Computed values

crystal, space group, theory, volume per atom [Å³ per atom]
BaHfS3, Pnma, r²SCAN, 24.4